Computed values

crystal; symmetry; system; method; remark; result
PdCu₃; P6₃/mmc; neutral copper-site vacancy (V_{Cu}), 24-atom cell; DFT-r2SCAN; doubtful; density of states within about 0.4 eV of the Fermi level 0.335 states/eV per atom
CaMgIn; P4/nmm; magnesium-site tin (Sn_{Mg}), 1 in 16; r2SCAN+SOC; -; density of states within about 0.4 eV of the Fermi level 0.454 states/eV per atom
Ag₃TeSe₂SF; Cm; -; DFT (LDA); doubtful: it includes the strain energy of another functional's geometry; formation energy -0.21 eV/atom
Sr₃Ca₂Al₅Sn; P6̄m2; -; DFT-PBEsol; -; density of states within about 0.4 eV of the Fermi level 0.420 states/eV per atom
HfPdAu₂; Pmmn; (001) face, 15.0 Å film; DFT-r2SCAN; -; surface energy 1.45 J/m2
Ta₃Mo₄Cr; P4/mmm; (110) face, 6.7 Å film; DFT-r2SCAN; -; surface energy 3.00 J/m2
InAl₂As₂Sb; P3m1; arsenic-site tin (Sn_{As}) (site 3 of 4), 1 in 12; DFT-HSE06; doubtful: it includes the strain energy of another functional's geometry; substitution energy 1.92 eV
Sn2Rh; I4/mcm; substitutional rhenium impurity at the tin site, sublattice concentration 1/16; rSCAN; -; density of states within about 0.4 eV of the Fermi level 0.490 states/eV per atom
MgCu₂GeSe₄; I4̄2m; -; DFT-PBEsol; -; "shear modulus (Hill average) 22.87 GPa; Young's modulus (Hill average) 61.35 GPa; elastic constant C11 84.36 GPa; elastic constant C12 58.12 GPa; elastic constant C13 54.01 GPa; elastic constant C33 79.49 GPa"
La₂Ni₃Zn₅; P4̄m2; neutral nickel-site vacancy (V_{Ni}) (4-fold site), 30-atom cell, from the pure elements; r2SCAN+rVV10; -; formation energy 0.86 eV
SrLa₂ZrO₆; R3; -; SevenNet-0 (machine-learned potential); -; "elastic constant C44 40.85 GPa; Poisson's ratio (Hill average) 0.314"
La₈Si₅As; I4̄; neutral arsenic-on-silicon antisite (As_{Si}) (site 1 of 2), 28-atom cell; DFT-r2SCAN; -; "mean outward shift of the defect site's first shell of neighbours 0.013 Å; largest shift of a host atom 0.022 Å"
In5P2AsSb2; Cm; neutral In-on-P antisite, 30-atom cell, from the pure elements; r2SCAN+SOC; doubtful: it includes the strain energy of another functional's geometry; formation energy 1.98 eV
HfVGe; P4/nmm; (100) face, 3.7 Å film; DFT-r2SCAN; -; work function 3.91 eV
Ni₂In₃; P3̄m1; indium-site iridium (Ir_{In}) (6-fold site), 1 in 18; optB88-vdW; -; density of states within about 0.4 eV of the Fermi level 0.492 states/eV per atom
Ta₄WSe₁₀; -; tantalum-site niobium (Nb_{Ta}) (site 4 of 4) in a sheet, 1 in 8; r2SCAN+SOC; doubtful: it includes the strain energy of another functional's geometry; substitution energy -0.18 eV